Formula	Case	Theory	Remark	Forward activation barrier from the adsorbed reactant [eV]	TS energy vs. gas-phase reactant [eV]
the reaction Rh(acac)(cod)* → Rh(acac)* + cod* on Rh(211) precovered with 4.5 Si per nm²	1.78 nm² cell, acac: acetylacetonate, cod: 1,5-cyclooctadiene	r2SCAN+rVV10//rev-vdW-DF2	the same calculation in rev-vdW-DF2 missed its lab check on clean surfaces' barriers; DFT didn't follow the whole path; the slab's lower magnetic state isn't used	1.18	-2.84